* V8Au (I4/mmm): r2SCAN meta-GGA nearest neighbours (V–V) 2.45 Å, nearest neighbours (V–Au) 2.69 Å
* Ba3In2P4 (C2/c), holes: HSE06 + spin-orbit coupling Seebeck coefficient at 600 K (doping 1e+18 per cm³) 536 μV/K, Seebeck coefficient at 600 K (doping 1e+19 per cm³) 340 μV/K, Seebeck coefficient at 600 K (doping 1e+20 per cm³) 167 μV/K, Seebeck coefficient at 600 K (doping 1e+21 per cm³) 70 μV/K
* Na2La2Ti3O10 (I4/mmm): r2SCAN meta-GGA energy of formation -3.29 eV/atom
* La6PtO12 (R-3): r2SCAN meta-GGA percent change of axes for 1 percent of volume (a) 0.32, percent change of axes for 1 percent of volume (c) 0.35
* spinel magnesium thioaluminate, at 300 K: r2SCAN meta-GGA median free path (heat carriers) 70 nm, median speed (heat carriers) 4.1 km/s, median lifetime (heat carriers) 13 ps
* La3Pt4 (R-3): r2SCAN meta-GGA rms displacement at 298 K (La, c) 0.097 Å, rms displacement at 298 K (La, perpendicular to c) 0.106 Å, rms displacement at 298 K (Pt, c) 0.112 Å, rms displacement at 298 K (Pt, perpendicular to c) 0.118 Å
* SrAu2O2 (I41/amd): r2SCAN meta-GGA (remark: has imaginary modes; without LO-TO splitting) top optical phonon 551 cm-1
* Nb2MoSn (P42/mmc): PBEsol + spin-orbit coupling plasma energy (a) 2.2 eV, plasma energy (c) 2.3 eV